Computed values

* monoclinic Ni2LuHo2 [C2/m, No. 12]: r2SCAN E_f -0.36 eV per atom
* Ba2NiNbO6 [Fm-3m]: r2SCAN E_f -2.64 eV per atom